Computed values

MnCoGe (P63/mmc), Ru substituting for Co, 1 in 12; r²SCAN; N(E) within ~0.4 eV of E_F 0.474 states/eV per atom; spin polarisation in the vicinity of the Fermi level -5.13 %; total spin magnetic moment of the cell 51.23 μ_B; maximum atom-resolved spin moment 3.675 μ_B
BaCaGa (P4/nmm); MACE-MPA-0 (machine-learned potential); polycrystalline shear modulus in the Voigt-Reuss-Hill approximation 10.49 GPa; isotropic Young's modulus in the Voigt–Reuss–Hill (VRH) scheme 27.09 GPa; C11 34.96 GPa; C12 10.24 GPa; C13 16.71 GPa; C33 39.86 GPa